DFT results

compound; space group; functional; result
Y₃SbO₃; C2/m; DFT-r2SCAN; stiffness coefficient c46 1.8 GPa
AuPt₃Mg₄; R-3m; DFT-r2SCAN; "reflectance at a wavelength of 450 nm 68 %; reflectance at a wavelength of 550 nm 75 %; reflectance at a wavelength of 633 nm 70 %; reflectance at a wavelength of 650 nm 70 %"
Hf₄LaN₆; Cmcm; DFT-r2SCAN; "ω_p 3.00 eV; Fermi-surface rms average of v_F 6.71 ×10⁵ m/s; product of resistivity and mean free path 39.8 ×10⁻¹⁶ Ω m²; smallest intraband plasma frequency 1.59 eV; max. plasma freq. 4.49 eV; ρλ product along the best axis 18.9 ×10⁻¹⁶ Ω m²"
Sc4GaSiC2; P-6m2; DFT-r2SCAN; "lightness (L*) 78; a* (CIELAB colour) 0.00; CIE b* 10; metric chroma C*_ab 10"
CaCl2; P42/mnm; r2SCAN+rVV10; "m_e* (DOS) 0.96 m_e; CB effective density of states at room temperature 2.3e+19 cm^-3; energy separation to the next conduction band 0.22 eV; effective hole mass 2.2 m_e; density of states effective mass of holes 2.1 m_e; 300 K effective density of valence-band states N_V 7.9e+19 cm^-3"
Al₂YLa; Fm-3m; DFT-r2SCAN; "aluminum 3p occupation number per atom 2.0; occupied Al 3p band centre relative to E_F -1.85 eV"
Nb8Pt; I4/mmm; DFT-r2SCAN; formation energy from the elements -0.2 eV atom⁻¹
LuBiB₂O₆; R-3; DFT-r2SCAN; "G-modulus 57.7 GPa; Young's modulus of elasticity 153 GPa; Poisson's ratio 0.32; ρ_calc 6.88 g/cc; incompressibility K 138 GPa; A_U 1.2"